| crystal | symmetry | case | theory | remark | defect formation energy [eV] |
|---|---|---|---|---|---|
| HfZrTiPdNi3As4 | P1, triclinic | neutral native As interstitial (As_i), vs. pure elements, 33 atoms/cell | TM | doubtful: it includes the strain energy of another functional's geometry | 1.26 |
| Ga4Al2PAs5 | Pm, monoclinic | neutral Cu interstitial (Cu_i), vs. pure elements, 24 atoms/cell | PBEsol | - | 1.79 |
| LaTi2Rh2 | I4/mmm | neutral Ti-on-La antisite, 25-atom cell, from the pure elements | PET-OMat-S (machine-learned potential) | - | 1.98 |
| PbSnSeTe | Pmm2 | neutral Se vacancy (next to 4 Pb and 2 Sn), 32-atom cell, from the pure elements | HSE06 | doubtful: it includes the strain energy of another functional's geometry | 2.27 |
| MgZnGa6 | P4/mmm | neutral H interstitial, 32-atom cell, from the pure elements | LDA+SOC | doubtful: it includes the strain energy of another functional's geometry | 0.35 |
| Hf4SSe3Te4 | Pm, monoclinic | neutral Se antisite on the Te site (Se_Te) (site 2 of 4), vs. pure elements, 24 atoms/cell | rVV10 | - | -0.78 |
| InSnSe3 | P-1, triclinic | neutral native Sn interstitial (Sn_i), vs. pure elements, 30 atoms/cell | HSE06 | doubtful: it includes the strain energy of another functional's geometry | -0.32 |
| V3W | Fm-3m, cubic | neutral W vacancy (Vac_W), W-rich limit, 32-atom supercell | BEEF-vdW | doubtful: it includes the strain energy of another functional's geometry | 3.06 |
| Y3FeAl3Sn2 | P-62m, hexagonal | neutral Al vacancy (V_Al), vs. pure elements, 27 atoms/cell | PBEsol | - | 2.39 |
| Sn4GeSi3 | R3m, rhombohedral | neutral Si vacancy (V_Si) (next to 3 Ge and 1 Si), vs. pure elements, 32 atoms/cell | PBEsol | - | 1.49 |
| Ti3Co2Ga3 | P31m | neutral Co vacancy, 24-atom cell, from the pure elements | vdW-DF2 | doubtful: it includes the strain energy of another functional's geometry | 0.80 |
| Ca3Pd2Ag7 | C2/m | neutral H interstitial, 36-atom cell, from the pure elements | HSE06 | doubtful: it includes the strain energy of another functional's geometry | -0.05 |
| Zr2VNi3 | R-3m, rhombohedral | neutral Zr antisite on the vanadium site (Zr_V), vs. pure elements, 24 atoms/cell | LDA | doubtful: it includes the strain energy of another functional's geometry | -0.04 |
| TaMoC2 | P-3m1, trigonal | neutral Ta vacancy (V_Ta), vs. pure elements, 36 atoms/cell | PBEsol | - | 4.99 |
| BaAg2F8 | I422, tetragonal | neutral O interstitial (O_i), vs. pure elements, 33 atoms/cell | r2SCAN | - | 1.70 |
| CaCl2-type PtO2 | - | neutral Pt vacancy (V_Pt), O-rich limit, 24-atom supercell | MACE-MPA-0+D3(BJ) (machine-learned potential) | - | 1.66 |
| CaAg8Zn4 | C2/m, monoclinic | neutral Zn vacancy (V_Zn), vs. pure elements, 26 atoms/cell | LDA | doubtful: it includes the strain energy of another functional's geometry | 1.21 |
| PdNi2Si2 | P4/mbm, tetragonal | neutral Pd antisite on the Ni site (Pd_Ni), vs. pure elements, 30 atoms/cell | PBEsol | - | 0.28 |
| InGa4Te7 | Pmn21, orthorhombic | neutral Ga antisite on the Te site (Ga_Te) (site 4 of 4), vs. pure elements, 24 atoms/cell | PBEsol | - | 0.73 |
| In3Ga2PAs4 | Cm, monoclinic | neutral Ga antisite on the As site (Ga_As) (site 4 of 4), vs. pure elements, 30 atoms/cell | LDA | doubtful: it includes the strain energy of another functional's geometry | 1.72 |
| BaPtZn | P63/mmc, hexagonal | neutral Ba vacancy (V_Ba) (site 2 of 2), vs. pure elements, 36 atoms/cell | PET-OMAD-S (machine-learned potential) | - | 3.00 |
| H4MnPO5F | P-1, triclinic | neutral H vacancy (V_H) (site 4 of 4), vs. pure elements, 24 atoms/cell | r2SCAN | doubtful: it includes the strain energy of another functional's geometry | 1.38 |
| Mg2Cd5STe6 | Cm | neutral Te vacancy (site 1 of 6), 28-atom cell, from the pure elements | r2SCAN+D4 | doubtful: it includes the strain energy of another functional's geometry | 3.12 |
| MnHfF6 | Fm-3m | neutral F vacancy, 32-atom cell, from the pure elements | r2SCAN | - | 6.58 |
| La2Ni4GeSi3 | P-4m2 | neutral Ni vacancy (site 1 of 3), 30-atom cell, from the pure elements | r2SCAN | - | 1.57 |
| NbCr2Pd9 | P4/mmm, tetragonal | neutral Pd vacancy (V_Pd) (site 3 of 4), vs. pure elements, 48 atoms/cell | r2SCAN | - | 1.82 |
| Mg2Cd2ZnTe5 | Cm, monoclinic | neutral Cd vacancy (V_Cd) (site 2 of 2), vs. pure elements, 40 atoms/cell | optB88-vdW | doubtful: it includes the strain energy of another functional's geometry | 2.33 |
| InGa3N4 | I-42m | neutral F interstitial, 32-atom cell, from the pure elements | r2SCAN | - | 0.86 |
| Pb6SnSe4Te3 | Cm | neutral Se-on-Pb antisite (site 4 of 6), 42-atom cell, from the pure elements | MACE-MPA-0 (machine-learned potential) | - | 1.91 |
| In5Ga2As7 | R3m | neutral Ga vacancy (site 2 of 2), 42-atom cell, from the pure elements | r2SCAN+D3(BJ)-ATM | doubtful: it includes the strain energy of another functional's geometry | 3.67 |
| LaRhIn | P31m, trigonal | neutral La antisite on the In site (La_In), vs. pure elements, 27 atoms/cell | HSE06 | doubtful: it includes the strain energy of another functional's geometry | 0.41 |
| SnSi3C2Ge2 | C2 | neutral Si vacancy (site 2 of 2), 32-atom cell, from the pure elements | optB88-vdW | doubtful: it includes the strain energy of another functional's geometry | 2.78 |